{"formula": "Hf3InN4", "sg": "Pm-3m", "xc": "MACE-MPA-0 (machine-learned potential)", "transverse elastic wave velocity in the polycrystal [km/s]": 2.915, "Debye temperature derived from elastic moduli [K]": 425.5}
{"formula": "TiPtS2Se2", "sg": "C2/m", "xc": "DFT-LDA", "formation energy [eV/atom]": -0.87}
{"formula": "akimotoite (MgSiO3)", "case": "+1.5% uniaxial strain along [0001]", "experimental value": "unstrained MgSiO3 (enstatite, Pbca): band gap 8.8 eV (300 K, normal-incidence specular reflectance)", "xc": "HSE", "calculated lowest direct bandgap [eV]": 8.166}
{"formula": "Mg3ZnO4", "sg": "P-6m2", "case": "at 3 GPa", "xc": "DFT-LDA", "atomic volume [Å³/atom]": 10.5}
{"formula": "ZnO", "case": "+1.6% biaxial strain in the (10-10) plane, other dimensions held", "xc": "r²SCAN", "ΔE vs. the undeformed cell [meV/atom]": 5.988, "average in-plane stress (σxx + σyy)/2 (tensile > 0) [GPa]": 4.833}
{"formula": "Nb3CoAl3Ga2", "sg": "P-62m", "case": "on the lattice of Nb3CoAl3Si2", "xc": "r²SCAN", "mean nearest-neighbour distance [Å]": 2.476, "⟨dNN⟩ (Ga site, 9-fold coordination) [Å]": 2.629}
{"formula": "CuScGeS4", "sg": "I-4", "xc": "PET-OMat-S (machine-learned potential)", "atomic volume [Å³/atom]": 23.2}
{"formula": "Cu4Zn2Ge2Se5S3", "sg": "P1", "xc": "GGA-PBEsol", "bulk modulus B [GPa]": 74}